| formula | space group | system | method | result |
|---|---|---|---|---|
| Sc8IrCu2 | C2/m, no. 12 | 193Ir nuclear gamma resonance (NGR) spectrum | DFT (r2SCAN) | isomer shift at Ir nuclei with respect to a metallic Ir absorber 2.37 mm/s |
| Ca3Al8 | Immm | - | DFT (r2SCAN) | width of the hyperbolic region 0.04 eV; avg. Im ε_inter for λ from 800 to 2500 nm 22 |